Calculated properties

Formula, System, Functional, Remark, Total Bader charge of the atoms that came from the gas (with the products adsorbed) [e]
a-SiO2 with 4.1 surface OH sites per nm², "etch step (*O)2SiF2 + Cl2(g) → (*O)SiClF2 + *OCl (Cl2 breaking the Si-O back bond; once the site has reacted with 1 HF), reacting Si: initial d(Si-F) = 1.57, 1.58 Å, d(Si-O) = 1.60, 1.61 Å, 1.60 Å bond broken, 1.45 nm² supercell", r2SCAN+rVV10, "one patch of a glass that a learned potential made; one site of one small amorphous model; the surface is metastable, as it has a lower form; charges from the smooth valence density", -0.53